First-principles data

formula & space group & theory & formation enthalpy [eV/atom] \\
\hline
Np$_2$S$_5$ & P4$_2$/nmc & GGA-PBEsol & -1.15 \\